First-principles data

We ran rev-vdW-DF2 on r2SCAN+rVV10 geometries on single Cs atom on free-standing monolayer 1H-WS₂ with one S of the top layer substituted by O (remark: not checked against measurements) and found that its barrier to pass through the sheet from where it lands (from above) is 14.18 eV and its barrier to pass through the sheet from where it lands (from below) is 13.69 eV.
We ran DD-PBE0 on the F dopant at the O site of amorphous In-Zn-O with cation ratio In:Zn = 1:5 (remark: a learned potential made the glass; not checked against measurements; the sites that gave a value needn't be typical; some of the neutral vacancies are shallow in r2SCAN, and may ionise in a larger cell) and found that its standard deviation over sites of the Fermi level, counted upwards from the conduction band minimum, at which the ion takes two electrons and parts into a neutral O vacancy and a distant ion (charge +1) is 0.28 eV.
When ordered Cd-for-In substitution (1 per 8 In sites) in InP in F4̄3m (F4̄3m In₇CdP₈ cell, zero net charge, (111)[112̄] shear deformation with all other strains free to relax) is calculated with DFT-r2SCAN, the volume change (at 1.4% shear strain) is 0.0 %, the volume change (at 3.5% shear strain) is 0.0 %, the volume change (at 7% shear strain) is -0.2 %, the volume change (at 10.5% shear strain) is -0.4 %, the volume change (at 14% shear strain) is -0.7 % and the volume change (at 17.5% shear strain) is -1.0 %.
When an ordered monolayer of the carboxylic acid C13H23F3O2 (R-COOH → RCOO* + ½ H2, R = 12,12,12-trifluorododecyl) on bare TiN(100) (4.48 molecules per nm², 2 per cell) is calculated with rev-vdW-DF2 (remark: this kind of calculation missed its lab check), the monolayer thickness (from the uncoated surface's top atom to the molecules', not counting H) is 16.0 Å.
We ran r2SCAN+rVV10 on the band of the O-H stretch of hydrogen-bonded OH bonded to Si (the highest in wavenumber of 3 such; one mode per cell) at the reacting site after the step O-SiMe3* + Sn(NMe2)4 → O-Sn(NMe2)3* + SiMe3(NMe2) (earlier: SiMe3(NMe2) binds at O-H and loses NMe2 as HNMe2) on (101)-oriented alpha-cristobalite SiO₂ with 4.9 Q3 Si-OH surface sites per nm² (1.6 nm² supercell) (remark: the product may have lower forms) and found that its mean length of the stretching bonds is 0.973 Å, its Cartesian force constant between the bond's two atoms (along the bond) is 44.9 eV/Å² and its hydrogen-bond length from H to O is 2.11 Å.
We ran DFT-PBEsol on CoFe in Pm-3m (in tension along [111], other stresses relaxed) and found that its transverse strain (along [1-10], at 1% tensile strain) is -0.2 %, its transverse strain (along [1-10], at 2.5% tensile strain) is -0.6 %, its transverse strain (along [1-10], at 5% tensile strain) is -1.1 %, its transverse strain (along [1-10], at 7.5% tensile strain) is -1.6 %, its transverse strain (along [1-10], at 10% tensile strain) is -2.2 % and its transverse strain (along [1-10], at 12.5% tensile strain) is -2.7 %.
When an oxygen vacancy (V_O) in the vicinity of the β-Ga₂O₃(2̄01)/amorphous Al₂O₃ interface (site in the amorphous Al₂O₃ film, 1.1 Å off interface 1, CN = 3 (Al)) is calculated with DFT-HSE06 (remark: one site in one model; this method missed its lab check), the isotropic Al-27 hyperfine coupling of the atom with the most spin (charge state +1) is 521.1 MHz.
We ran ωB97X-D3(BJ) on the transition state of the gas-phase silylation Pt(acac)2 + SiH2Cl2 → Pt(SiHCl2)(acac) + Hacac (singlet path, step 2 of 2; Hacac: acetylacetone (enol), acac: acetylacetonate) and found that its Pt-O distance (bond that the reaction breaks) is 1.98 Å, its Pt-O Mayer bond order (bond that the reaction breaks) is 0.70, its H-Si distance (bond that the reaction breaks) is 2.05 Å, its H-Si Mayer bond order (bond that the reaction breaks) is 0.21, its Pt-Si distance (bond that the reaction forms) is 2.26 Å and its Pt-Si Mayer bond order (bond that the reaction forms) is 0.98.
When a Ti atom occupying a Hf lattice site complexed with the H interstitial in monoclinic HfO₂ (spin-polarized, total moment 1 μB at charge state -2 and 2 μB at charge state -3) is calculated with DD-r2SCAN (remark: the pair isn't bound at some charges), the mass-weighted displacement ΔQ between the charge states (-2/-3) is 1.64 amu^½ Å and the largest displacement of an atom between the charge states (-2/-3) is 0.15 Å.
We ran rev-vdW-DF2 on the reaction Ru(C2H5)Cp(CO)2* → Ru(C2H5)(CO)2* + (Cp)* on Ru(0001) precovered with 1.3 (Cp) per nm² (1.59 nm² surface supercell) (remark: this method missed its lab check on clean surfaces' barriers; no saddle, and the path may rise further) and found that its energy of the proposed path's top above the adsorbed reactant is 0.18 eV and its energy of the proposed path's top relative to the gas-phase reactant is -2.56 eV.
We ran DFT (LDA) on Ce-substituted perovskite BaTiO₃ (1 Ce on Ti sites per 8 formula units) (monodomain R3m crystal, stress-free lattice, a ≤ b ≤ c in the pseudocubic frame, fixed-strain values at 0 K) (remark: the same calculation in r2SCAN+rVV10 missed its lab check; the cell is polar, so this may be a frozen ferroelectric's response) and found that its permittivity between fields of ±1 MV/cm (along c) is 42.6, its polarization induced by 1 MV/cm (along c, in the stiffer sense) is 3.10 μC/cm², its energy density stored at 1 MV/cm (along c, in the stiffer sense) is 1.51 J/cm³, its polarization induced by 1 MV/cm (along c, in the softer sense) is 4.27 μC/cm² and its energy density stored at 1 MV/cm (along c, in the softer sense) is 2.35 J/cm³.
We ran optB86b-vdW on r2SCAN geometries on a Re atom occupying an Al lattice site in Al₃Ru₂ in I4/mmm (most favorable crystallographically distinct site, rich conditions limited only by the pure elements or spontaneous vacancies, no other intermetallics or compounds included) (remark: not checked against measurements) and found that its solution energy (Ru-rich, Re from bulk Re) is 0.68 eV and its solution energy (Al-rich, Re from bulk Re) is 1.79 eV.
When interstitial H near the a-Y₂O₃/a-SiO₂ interface (2.0 Å from interface 1 in a-SiO₂, bonded to 1 O for q = +1 and to 1 Si for q = -1) is calculated with DFT-HSE06 (remark: one site in one model; includes a wider rearrangement of the stack; not converged with the cell's size; this method missed its lab check), the transition level above valence band of amorphous Y2O3 (+1/-1) is 3.16 eV, the transition level below conduction band of amorphous Y2O3 (+1/-1) is 1.99 eV, the transition level above valence band of amorphous SiO2 (+1/-1) is 4.58 eV and the transition level below conduction band of amorphous SiO2 (+1/-1) is 2.89 eV.
When atomic sulfur occupying a subsurface interstice of cobalt/silicon-terminated CoSi₂(110) (1.2 S atoms/nm², lowest-energy site 2.15–4.3 Å below the surface) is calculated with rev-vdW-DF2 (remark: a host atom moved far off its site), the largest displacement of a host atom is 1.24 Å and the strain energy of the host lattice is 3.19 eV.
We ran HSE06-D3(BJ) on r2SCAN+rVV10 geometries on a bilayer of PtSSe (Se-Pt-S from the bottom) on PtSSe (S-Pt-Se from the bottom) sliding from AbC AcB to AbC BaC stacking (anion positions in capital letters, lowest atomic plane first) (remark: not checked against measurements) and found that its change in the electrostatic potential step (vacuum above minus below) is -154.1 mV and its switchable 2D polarization (half the magnitude of the change in the vertical dipole per area) is 0.682 pC/m.
When an O atom (bonded to 2 In, 1 Ga and 1 Zn; 2.69 Å from the defect) at an O vacancy holding one H (charge +1; as H on metal; the missing O was bonded to 3 In and 1 Ga; nearest metals In at 2.3 Å, In at 2.4 Å, Ga at 2.4 Å, In at 2.5 Å and Ga at 2.8 Å) in amorphous In-Ga-Zn oxide (In:Ga:Zn = 2:3:1) is calculated with DFT-r2SCAN (remark: not checked against measurements; a learned potential made the glass; without the cell's charged background, about 0.2 eV higher per unit of positive charge; with the core hole its sign may differ), the initial-state O 1s binding-energy shift (relative to its element's mean in the defect-free film) is -0.42 eV and the initial-state O 1s binding-energy shift (relative to the same atom without the defect) is 0.06 eV.
We ran DFT-HSE06 on an In-site vacancy near the interface of Al₂O₃ atop In-terminated InP(001) (d = 3.5 Å from interface 1 on the InP side, upper InP (001) face with cation termination contacting Al₂O₃, 4×P coordination) (remark: one site in one model; a metastable level; this method missed its lab check) and found that its transition level above valence band of InP (-2/-3) is 1.08 eV, its transition level below conduction band of InP (-2/-3) is 0.24 eV, its transition level above valence band of amorphous Al2O3 (-2/-3) is 2.83 eV and its transition level below conduction band of amorphous Al2O3 (-2/-3) is 2.61 eV.
When gaseous BiH2 (name: bismuth dihydride) is calculated with binary-encounter-Bethe (BEB) theory on G0W0 levels//ωB97X-D3(BJ) (remark: not checked against measurements), the total electron-impact ionization cross section at 10 eV is 0.312 Å², the total electron-impact ionization cross section at 12 eV is 1.00 Å², the total electron-impact ionization cross section at 15 eV is 2.35 Å², the total electron-impact ionization cross section at 20 eV is 3.93 Å², the total electron-impact ionization cross section at 30 eV is 5.65 Å² and the total electron-impact ionization cross section at 50 eV is 6.33 Å².
When a Mg atom occupying an Al lattice site in θ-Al₂O₃ in C2/m (Al site with 6 O ligands, mean bond length 1.93 Å, net spin moment 1 μB when the charge is 0 and 0 μB when it is -1) is calculated with DD-r2SCAN, the transition level above valence band (0/-1) is 1.76 eV and the transition level below conduction band (0/-1) is 6.89 eV. As measured, Al2O3 (phase not stated) has a defect level above the valence band of 0.7 eV (for Mg, acceptor, Al site, hole emission energy, thermal annealing kinetics). As measured, Al2O3 (sapphire, R-3c) has a defect level above the valence band of 0.7 eV (single crystal, for Mg, 220 to 300 K, acceptor, thermal energy to free trapped hole, compensated crystals after UV excitation, thermal recombination kinetics).
When a Be atom occupying an Al lattice site complexed with a Hf atom occupying an Al lattice site in 2H-AlN (most stable geometry for each charge state) is calculated with DFT-r2SCAN (remark: not checked against measurements), the relaxation volume (charge -1, Fermi level at the valence band top) is 4.9 Å³, the relaxation volume (charge -1, Fermi level at the conduction band bottom) is -1.8 Å³, the slope of the formation energy with tensile biaxial strain in the (001) plane (charge -1, Fermi level at the valence band top) is -243 meV/%, the slope of the formation energy with tensile strain under uniaxial stress along [100] (charge -1, Fermi level at the valence band top, minimum over orientations) is -96 meV/% and the slope of the formation energy with tensile strain under uniaxial stress along [100] (charge -1, Fermi level at the valence band top, maximum over orientations) is -82 meV/%.
When the aqueous species Bi(C₆H₆O₇)(H₂O)₅⁺ (dodecahedral, singlet, ligand bound by 1 alcohol OH and 2 carboxyl O, protonated at carboxyl O and coordinated alcohol O; ligand, in any protonation state: citrate) is calculated with B3LYP-D4/C-PCM with 12 explicit outer waters, the mean bond length from Bi to the ligand's carboxyl O is 2.306 Å, the mean bond length from Bi to the ligand's alcohol OH is 2.569 Å, the mean bond length from Bi to water is 2.604 Å, the number of hydrogen bonds donated to the outer waters is 10 and the number of hydrogen bonds accepted from the outer waters is 6.
When a C atom (in C5H7O2, which has no bond to the surface; bonded to 3 H and C; one of 2 alike) of reacted acetylacetone (enol) (split into C5H7O2 (with no bond to the surface) and H (on N)) on β-Si3N4(10-10) with 4.5 NH2 and 4.5 NH per nm² (coverage 0.76 per nm²) is calculated with HSE06 ΔSCF on r2SCAN+rVV10 geometries (remark: its lab check passed, but had no case like this; other products may be lower), the core-level C 1s binding energy (from the vacuum level of the adsorbate-free surface, calibrated to one measured line) is 289.27 eV.
We ran harmonic transition-state theory on optB88-vdW//rev-vdW-DF2 on the reaction Al(EtCp)I* → AlI* + (EtCp)* on Al-terminated NiAl(100) (remark: the same calculation in rev-vdW-DF2 missed its lab check on barriers; the barrier may be far too high, as the path may not begin at the reactant's lowest pose) and found that its log10 of the backward rate constant in s⁻¹ (300 °C, per site at unit coverages) is 0.4.
We ran r2SCAN on r2SCAN+rVV10 geometries on a surface O atom (bonded to H and Ta, and to Ti of the adsorbate; 1.1 Å below the adsorbate-free surface's top heavy atom) beside the adsorbed product of the step O-Ti(NMe2)3* + H2O → O-Ti(NMe2)2(OH)* + HNMe2 (earlier: Ti(NMe2)4 binds at O-H and loses NMe2 as HNMe2) on amorphous Ta2O5 with 4.7 OH per nm² (coverage 0.79 per nm²) (remark: one small patch, and a learned potential made the glass; the surface is metastable, as it has a lower form; the product may have lower forms) and found that its Bader charge of O (ground state) is -1.31 e and its Bader charge of O (with the core hole, counting its charge) is -0.81 e.
We ran DFT-r2SCAN on a Ga atom (bonded to 4 O; 2.86 Å from the defect) at an O vacancy (charge 0; the missing O was bonded to 3 In and 1 Ga; nearest metals In at 1.9 Å, In at 2.1 Å, In at 2.3 Å, Ga at 2.9 Å and Zn at 3.3 Å) in amorphous indium gallium zinc oxide with an atomic ratio of In:Ga:Zn = 3:1:2 (remark: not checked against measurements; a learned potential made the glass; with the core hole its sign may differ) and found that its initial-state Ga 1s binding-energy shift (relative to its element's mean in the defect-free film) is 0.11 eV and its initial-state Ga 1s binding-energy shift (relative to the same atom without the defect) is 0.06 eV.
When the gas-phase dissociative electron attachment e⁻ + ScEt2(OH) → ScEt2 + OH⁻ is calculated with B2GP-PLYP-D3(BJ)//ωB97X-D3(BJ) (remark: not checked against measurements), the thermochemical threshold energy at 0 K is 4.00 eV.
We ran optB86b-vdW on r2SCAN geometries on Ge diffusion by exchange with a vacancy in NZr in Fm3̄m (N-substitutional, in a pair with V_N, rich limits at Δμi = 0 or zero vacancy formation energy, whichever is reached first, without other compounds) (remark: the same calculation in r2SCAN missed its lab check; diffusion in real samples may be far faster) and found that its activation energy of diffusion with equilibrium vacancies (Zr-rich) is 3.27 eV and its activation energy of diffusion with equilibrium vacancies (N-rich) is 6.08 eV.
When Hᵢ diffusion in NiSi₂ in Fm3̄m (ignoring quantum-mechanical tunneling) is calculated with r2SCAN+rVV10 + harmonic transition-state theory on rescaled r2SCAN geometries and vibrations (remark: not checked against measurements; most of the impurity would be trapped at vacancies, so a measured diffusivity would be lower; reaching this path from the most stable site may cost more), the log10 of the diffusivity in m²/s (100 °C) is -9.7, the log10 of the diffusivity in m²/s (400 °C) is -8.1, the log10 of the diffusivity in m²/s (800 °C) is -7.7, the activation energy of diffusion (Arrhenius slope at 400 °C) is 0.22 eV and the log10 of the diffusion prefactor D0 in m²/s (400 °C) is -6.5.
When S-doped InAlP₂ (P4̅m2), 3.12% S_P, 6.8×10²⁰ cm⁻³ (ordered alloy, neutral dopants in a periodic supercell, undoped r2SCAN lattice parameters, without SOC) is calculated with TASK on r2SCAN geometries (remark: not checked against measurements), the dopant scattering potential for electrons (rms matrix element times cell volume, between states 1.11 Å⁻¹ apart and 0.14 eV from the band edge) is 71 eV Å³.
We ran ωB97X-D3(BJ) on gaseous IrH(CH2CHCH2)(SiH3)(CO)2 and found that its dipole moment is 3.40 D.
We ran r2SCAN+rVV10 on MeCpPtMe3/W(110), bare surface (coverage 0.88 × 10¹⁴ cm⁻², molecular state) (remark: this method missed its lab check; partly dissociated, with a bond stretched by over 18%; at best metastable, as a reacted form is lower in r2SCAN+rVV10) and found that its adsorption energy (negative if bound) is -4.65 eV.
We ran DFT-r2SCAN on an O atom (bonded to 2 In and 2 Zn; 2.99 Å from the defect) at an O vacancy holding one H (charge +1; as H on metal; the missing O was bonded to 2 In and 2 Zn; nearest metals Zn at 1.9 Å, In at 2.1 Å, Zn at 2.6 Å, In at 3.0 Å and In at 3.6 Å) in amorphous ternary oxide containing indium and zinc in a mole ratio of 1 to 1 (remark: not checked against measurements; a learned potential made the glass; without the cell's charged background, about 0.2 eV higher per unit of positive charge; with the core hole its sign may differ) and found that its initial-state O 1s binding-energy shift (relative to its element's mean in the defect-free film) is 0.26 eV and its initial-state O 1s binding-energy shift (relative to the same atom without the defect) is 0.04 eV.